* trigonal In3KO2F6 (space group No. 164): DFT (r2SCAN) absolute value of eQV_zz/h at the indium nucleus 363 MHz, highest In NQR frequency 60.3 MHz, Vzz at the O nucleus -5.90 ×10²¹ V/m², O-site field-gradient asymmetry parameter 0.00, absolute value of eQV_zz/h at the oxygen nucleus 3.65 MHz, highest O NQR frequency 1.10 MHz
* Sr2CaSnN (space group P4/mmm): r²SCAN+rVV10 absolute value of eQV_zz/h at the nitrogen nucleus 0.427 MHz, highest N NQR frequency 0.320 MHz
* monoclinic Na3Rb2IO6 (space group No. 12): DFT (r2SCAN) absolute value of eQV_zz/h at the iodine nucleus 59.4 MHz, highest I NQR frequency 17.7 MHz
* monoclinic Au4MgCa (space group No. 12): DFT (r2SCAN) absolute value of eQV_zz/h at the magnesium nucleus 0.697 MHz, highest Mg NQR frequency 0.192 MHz
* orthorhombic Cu2BaGe2O7 (space group No. 62): r²SCAN+U absolute value of eQV_zz/h at the copper nucleus 43.0 MHz, highest Cu NQR frequency 21.8 MHz, Vzz at the Ge nucleus 7.95 ×10²¹ V/m², Ge-site field-gradient asymmetry parameter 0.71, absolute value of eQV_zz/h at the germanium nucleus 37.7 MHz, highest Ge NQR frequency 6.02 MHz
* orthorhombic HfCoTe2 (space group No. 64): r²SCAN+rVV10 absolute value of eQV_zz/h at the hafnium nucleus 1953 MHz, highest Hf NQR frequency 416 MHz
* orthorhombic In2CuSc (space group No. 63): DFT (r2SCAN) absolute value of eQV_zz/h at the copper nucleus 10.1 MHz, highest Cu NQR frequency 5.45 MHz, Vzz at the In nucleus 7.70 ×10²¹ V/m², In-site field-gradient asymmetry parameter 0.09, absolute value of eQV_zz/h at the indium nucleus 144 MHz, highest In NQR frequency 23.9 MHz
* tetragonal Ga2La (space group No. 141): DFT (r2SCAN) absolute value of eQV_zz/h at the gallium nucleus 3.57 MHz, highest Ga NQR frequency 2.00 MHz